DFT results

- CLa₄Se₃(0 1 0) surface (P2/c), 8.4 Å thick: BLYP density of states within about 0.2 eV of the Fermi energy 0.470 states/eV per atom
- Ge₅Si₇ (P2), Bi_Ge center (site 1 of 3), substituted fraction x = 1/10: AM05 (remark: doubtful: it includes the strain energy of another functional's geometry) substitutional energy 1.36 eV
- Hf3Zr2S6Te4 (Cm), sheet, 2 layers: r2SCAN+D3(BJ) energy of cleavage 0.32 J/m^2
- Ba₂La₂NiO₁₂Te₂ (R3̄), neutral V_La center, supercell size: 38 atoms: HSE06 computed maximum bandgap in the neighbourhood of the Fermi energy 2.894 eV, computed occupied-unoccupied gap 0.275 eV, cell spin magnetic moment 7 μB, max. atomic spin moment m_s 1.847 μB
- Ge₃N₄, slab model of the (0001) surface, thickness ≈ 8 Å, As substituted for the outermost N: HSE06 computed bandgap 2.05 eV
- beta-OsP₄(0 0 1) surface, 11.7 Å thick: r²SCAN γ_surf 1.76 J/m^2
- BaIr (P6₃/mmc), Pd_Ir center (site 1 of 2), substituted fraction x = 1/16: HSE06 (remark: doubtful: the cells may differ in a second way, such as a distortion that only some of them made, so their differences needn't come from the stated change) substitutional energy -1.31 eV
- InGaTe3 (P21/c), (001) surface, 16.6 Å film: PBEsol conduction band minimum below the vacuum level 4.40 eV
- HfSn4SSe9, Al substituting for Sn (site 2 of 4) in a sheet, 12.5% Al: r2SCAN+rVV10 (remark: doubtful) cell spin magnetic moment 0.337 μB, max. atomic spin moment m_s 0.064 μB
- Mg₂ScZn(1 0 0) surface (I4/mmm), 6.8 Å thick: SOGGA computed bandgap 0.00 eV
- MoO₂Sc(101̄0) surface (R3̄m), 3.5 Å thick: PBEsol γ_surf 1.55 J/m^2
- cuprite Cu₂O: HSE12 computed maximum bandgap in the neighbourhood of the Fermi energy 2.550 eV, computed occupied-unoccupied gap 2.550 eV [experimental value: band gap = 2.0 eV (cuprite)]